With HSEsol, we obtain for the Co3Si(100) surface in Pmmn (slab thickness = 5.9 Å) a theoretical band gap of 0.00 eV. In the lab, bulk Co3Si (phase not stated) shows a band gap of 0 eV (metallic, no gap).
With MACE-MPA-0 (machine-learned potential), we obtain for a neutral In vacancy defect (site 2 of 5) in In5Ga2P3As4 in Cm (pure-element reservoirs, 42-atom supercell) a defect formation energy of 2.35 eV.
Calculations on the (100) surface of LaAu2GaSi in P4/nmm (4.3 Å film) with DFT-PBEsol yield a work function of 4.12 eV.
With DFT-r2SCAN, we obtain for the Cs2NaMnH6(11-20) surface in P-3m1 (slab thickness = 9.3 Å) an electron affinity of 1.42 eV.
With N12, we obtain for the (100) surface of Cd3SnSe4 in I-42m (15.6 Å film) (remark: doubtful: it includes the strain energy of another functional's geometry) a surface energy of 0.50 J/m2.
With rVV10, we obtain for a 2D slab of CoTe in P4/nmm (2-layer stack) a cleavage energy of 0.64 J/m2.
Calculations on the SrScAgTe3(010) surface in P2_1/m (slab thickness = 8.5 Å) with PET-OMat-S (machine-learned potential) yield a surface energy of 0.40 J/m2.
With DFT-r2SCAN, we obtain for PtSSe in C2/m a theoretical widest gap near the Fermi level of 0.330 eV and a theoretical gap between filled and empty levels of 0.330 eV.
Calculations on Ga substituting for Sn in K2SrSnBr6 in R3 (1 in 4) with DFT-r2SCAN yield a lattice constant a of 7.993 Å, a lattice constant c of 20.16 Å, a mean distance from the doped site to its 6 nearest neighbours of 2.800 Å and a change in volume per atom of -2.055 %.
With DFT-PBEsol, we obtain for a substitutional Si impurity at the Ge site (site 4 of 4) in Y3Fe2Ge7 in P2/m (1 out of 14) a density of states within about 0.4 eV of the Fermi level of 0.565 states/eV per atom.
Calculations on Hf2TaS4Se2 in P-3m1 with DFT-r2SCAN yield a density of states within about 0.4 eV of the Fermi level of 0.257 states/eV per atom.
With DFT (LDA), we obtain for the (110) surface of YB6 in Pm-3m (11.5 Å film) (remark: doubtful: it includes the strain energy of another functional's geometry) a surface energy of 3.16 J/m2.
With DFT-r2SCAN, we obtain for Li6CuB4O10 in P1 a largest spin moment on one atom of 0.650 μB.
Calculations on a neutral Br vacancy defect (5-fold site) in Rb2ZrBr6 in I4/m (36-atom supercell) with DFT-r2SCAN yield a net spin moment of the cell of 1 μB and a largest spin moment on one atom of 0.341 μB.
With DFT-PBEsol, we obtain for a substitutional I impurity at the Se site (site 1 of 3) in Cd5HgSe3Te3 in P3m1 (1 out of 9) a substitution energy of 0.56 eV.
Calculations on Ti7AgC8 in Fmmm (near pair) with SCAN+rVV10 (remark: doubtful: it includes the strain energy of another functional's geometry) yield an interaction energy of the pair (negative for attraction) of -0.074 eV.